Computed values

## am-InGaZnO4, Ga atom (bonded to 4 O; 2.70 Å from the defect) at interstitial H (charge -1; as a hydroxyl; nearest metals Zn at 2.3 Å, Zn at 2.5 Å, Ga at 2.6 Å, Zn at 2.6 Å and Ga at 2.7 Å)
LAK on r²SCAN geometries results
remark: such values missed their lab check; a learned potential made the glass; metals trap two of the electrons, and in HSE06 such forms are almost never as stable as charge +1
quadrupole coupling C_Q of ⁷¹Ga: 17.1 MHz